r2SCAN+rVV10 gives the reaction O-H* + InMe3 → O-InMe2* + CH4 (first ligand exchange) on trimethylsilylated α-cristobalite SiO₂(101), with 2.4 OSiMe3 and 2.4 OH per nm² (1.63 nm² supercell) a ZPE contribution to Ea (from the adsorbed state) of -0.11 eV, a ZPE(TS) − ZPE(separated reactants) of -0.03 eV, a ZPE contribution to the adsorption energy of the intact reactant of 0.09 eV and a ΔE_ZPE of reaction, separated products minus separated reactants of 0.08 eV.
r2SCAN+rVV10 predicts that the reaction SnH4(g) + H* → SnH3* + H2(g) (exchange with a surface group; the two bonds swap partners) at a surface Ge atom on Ge(001)-(2×1)-H surface (2.56 nm² surface cell) has a ZPE(TS) − ZPE(adsorbed state) of -0.01 eV, a ZPE correction to the apparent activation barrier, measured from the separated reactants of 0.02 eV, a change in zero-point energy on adsorption, before reaction of 0.03 eV and a ZPE contribution to the overall reaction energy, with reactants and products both at infinite separation of -0.08 eV.
r2SCAN+rVV10 predicts that the reaction Ga-N-H* + AlMe3 → Ga-N-AlMe2* + CH4 (next cycle's ligand exchange; following N-H* + GaMe3 → N-GaMe2* + CH4 and then N-GaMe2* + NH3 → N-GaMe(NH2)* + CH4 and then N-GaMe(NH2)* + NH3 → N-Ga(NH2)2* + CH4; the grafted Ga is bonded to one N and one NH2 of the surface) on β-phase Si₃N₄(0001) at coverages of 6.0 NH₂ nm⁻² and 6.0 NH nm⁻² (1.50 nm² supercell) has a ZPE contribution to Ea (from the adsorbed state) of -0.14 eV, a ZPE(TS) − ZPE(separated reactants) of -0.03 eV, a ZPE contribution to the adsorption energy of the intact reactant of 0.11 eV and a ΔE_ZPE of reaction, separated products minus separated reactants of 0.03 eV.
r2SCAN+rVV10 predicts that the etch step (*Si)GeF3 → *SiF + GeF2(g) (GeF2 leaving; once the site has reacted with 2 F2; Ge in place of the reacting Si atom) on Si(100)-(2×1), with one F on each dimer atom (1.18 nm² cell) has a change in zero-point energy from initial state to transition state of -0.03 eV and a ZPE correction to ΔEr to the separated products of -0.05 eV.